Formula  System  Theory  Remark  Result
RhH(PF3)4* on H-precovered Rh(111), 7.6 H nm⁻²  1.57 nm² cell  RPBE//rev-vdW-DF2  the same calculation in rev-vdW-DF2 missed its lab check on clean surfaces  adsorption energy ΔE_ads (exothermic negative) 1.19 eV
(CH3)3CNH2 adsorbed on Mo(110) precovered with 1.7 PhEt per nm²  1.75 nm² cell, PhEt: ethylbenzene  optB88-vdW//rev-vdW-DF2  the same calculation in rev-vdW-DF2 missed its lab check on clean surfaces; the search may have missed a lower arrangement of the layer  adsorption energy ΔE_ads (exothermic negative) -1.29 eV
SiHCl3 adsorbed on Si-terminated PtSi(011) (axes b < a < c) precovered with 3.8 CH3 per nm²  1.58 nm² cell  optB88-vdW//rev-vdW-DF2  the same calculation in rev-vdW-DF2 missed its lab check on clean surfaces  adsorption energy ΔE_ads (exothermic negative) -0.61 eV; E_ads − E_ads(clean surface), positive if weaker -0.12 eV
SiHI3 adsorbed on Ni-terminated δ-Ni2Si(100) (axes b < a < c) precovered with 15.3 Si per nm²  1.05 nm² cell  optB88-vdW//rev-vdW-DF2  the same calculation in rev-vdW-DF2 missed its lab check on clean surfaces  adsorption energy ΔE_ads (exothermic negative) -0.91 eV
Ta(NtBu)(NEt2)3 adsorbed on hydroxylated bixbyite In2O3(111), with 3.4 bridging OH per nm²  coverage 0.56 per nm², intact  HSE06-D3//r2SCAN+rVV10  not checked against measurements  adsorbate binding energy Eb (more negative = stronger binding) -1.69 eV
F on Mo3Si(110), Si-terminated and precovered with 8.9 F adatoms/nm²  1.35 nm² cell  rev-vdW-DF2  this method missed its lab check on clean surfaces; the surface itself rearranges  adsorption energy ΔE_ads (exothermic negative) -4.91 eV; E_ads − E_ads(clean surface), positive if weaker 0.19 eV
AlH(CH3)2 adsorbed on Al-terminated γ-TiAl(110) precovered with 10.2 CH3 per nm²  1.37 nm² cell  rev-vdW-DF2  this method missed its lab check on clean surfaces; the surface itself rearranges; an adsorbed state may be short-lived; it may split as it lands; the layer has a lower arrangement that the search missed; may include a further rebuilding of the surface  adsorption energy ΔE_ads (exothermic negative) -0.51 eV
BMe3 adsorbed on Si(111), with one H on each top Si atom  coverage 0.87 per nm², intact  r2SCAN+rVV10  not checked against measurements  adsorbate binding energy Eb (more negative = stronger binding) -0.25 eV
N2O adsorbed on bare TiN(111), ending in Ti  coverage 1.08 per nm², intact  vdW-DF2  the same calculation in r2SCAN+rVV10 missed its lab check; the program warned about an electronic state; may include a change of the slab's magnetic state; at best metastable, as a reacted form is lower in r2SCAN+rVV10  adsorbate binding energy Eb (more negative = stronger binding) -3.71 eV
trisilylamine adsorbed on clean Cu(100)  coverage 0.99 per nm², intact  vdW-DF2  the same calculation in r2SCAN+rVV10 missed its lab check; at best metastable, as a reacted form is lower in r2SCAN+rVV10  adsorbate binding energy Eb (more negative = stronger binding) -0.51 eV
CH3OH/Ru(0001) precovered with p-cymene at a density of 0.6 nm⁻²  1.59 nm² cell, cymene: p-cymene  r2SCAN+rVV10//rev-vdW-DF2  the same calculation in rev-vdW-DF2 missed its lab check on clean surfaces  adsorption energy ΔE_ads (exothermic negative) -0.84 eV
adsorbed Co(CO)3(NO) on Si-terminated CoSi2(111) carrying 5.4 pre-adsorbed I per nm²  1.12 nm² cell  r2SCAN+rVV10//rev-vdW-DF2  the same calculation in rev-vdW-DF2 missed its lab check on clean surfaces  adsorption energy ΔE_ads (exothermic negative) -0.42 eV; E_ads − E_ads(clean surface), positive if weaker 0.04 eV
Ru(tmm)(CO)3 adsorbed on Al-terminated RuAl(100) precovered with 6.2 CH3 per nm²  1.61 nm² cell, tmm: trimethylenemethane  RPBE//rev-vdW-DF2  the same calculation in rev-vdW-DF2 missed its lab check on clean surfaces  adsorption energy ΔE_ads (exothermic negative) 0.54 eV; E_ads − E_ads(clean surface), positive if weaker 0.80 eV
azabenzene on bare InAs(110)  coverage 0.64 per nm², intact  ωB97M-V//r2SCAN+rVV10  the same calculation in r2SCAN+rVV10 missed its lab check  adsorbate binding energy Eb (more negative = stronger binding) -1.30 eV
SiH2I2(ads) on NiSi2(111) (Si-term., 7.8 CO/nm² preadsorbed)  1.15 nm² cell  rev-vdW-DF2  this method missed its lab check on clean surfaces; the surface itself rearranges; the layer rearranges into a lower form than its reference; the layer has a lower arrangement that the search missed; the layer is metastable  adsorption energy ΔE_ads (exothermic negative) -0.49 eV; E_ads − E_ads(clean surface), positive if weaker 0.05 eV
C2H4 adsorbed on GaN(0001) with NH2 on 3/4 of the top Ga atoms and NH3 on the remaining 1/4  coverage 0.95 per nm², intact  HSE06-D3//r2SCAN+rVV10  not checked against measurements; the slab has an unscreened polarization field  adsorbate binding energy Eb (more negative = stronger binding) -0.24 eV
adsorbed CH3Br on the Mo–Si-terminated t-MoSi2(110) surface (t = tetragonal)  -  rev-vdW-DF2  this method missed its lab check  adsorption energy ΔE_ads (exothermic negative) -0.84 eV; energy of formation from CH4(g), HBr(g) and H2(g) -0.08 eV
CO on the clean TiO2-terminated tetragonal SrTiO3(001) surface  coverage 0.83 per nm², intact  rev-vdW-DF2//r2SCAN+rVV10  its spin isn't that in which it was relaxed; the gap nearly closes, so it's sensitive to the cell and method; the real surface's reconstruction is left out; a bond of the surface opens  adsorbate binding energy Eb (more negative = stronger binding) -1.01 eV
Ta(NMe2)5 adsorbed on Ge(100)-(2×1), with one H on each dimer atom  coverage 0.78 per nm², intact  RPBE-D3//r2SCAN+rVV10  not checked against measurements; at best metastable, as a reacted form is lower in r2SCAN+rVV10  adsorbate binding energy Eb (more negative = stronger binding) -0.77 eV
NH3 adsorbed on Ru/Si-terminated CsCl-type RuSi(110) precovered with 10.3 Si per nm²  0.97 nm² cell  optB88-vdW//rev-vdW-DF2  the same calculation in rev-vdW-DF2 missed its lab check on clean surfaces  adsorption energy ΔE_ads (exothermic negative) -0.82 eV; E_ads − E_ads(clean surface), positive if weaker 0.15 eV
PH3 adsorbed on the bare (0001) facet of Re  coverage 0.95 per nm², intact  rev-vdW-DF2  the same calculation in r2SCAN+rVV10 missed its lab check; at best metastable, as a reacted form is lower in r2SCAN+rVV10  adsorbate binding energy Eb (more negative = stronger binding) -1.48 eV
CH3(ads) on Al3Ta(110) (Al-term., 3.6 N(CH3)2/nm² preadsorbed)  1.4 nm² cell  optB88-vdW//rev-vdW-DF2  the same calculation in rev-vdW-DF2 missed its lab check on clean surfaces  adsorption energy ΔE_ads (exothermic negative) -2.05 eV; E_ads − E_ads(clean surface), positive if weaker 0.09 eV
ZrCp(NMe2)3 adsorbed on fluorinated β-Ga2O3(010), with 2.9 terminal F and 8.7 bridging F per nm²  coverage 0.73 per nm², intact  HSE06-D3//r2SCAN+rVV10  not checked against measurements; the surface is metastable, as it has a lower form; a bond of the surface opens  adsorbate binding energy Eb (more negative = stronger binding) -3.34 eV
acetic acid adsorbed on fluorinated MgO(111), with 13.1 bridging F per nm²  coverage 1.09 per nm², intact  ωB97M-V//r2SCAN+rVV10  not checked against measurements  adsorbate binding energy Eb (more negative = stronger binding) -0.29 eV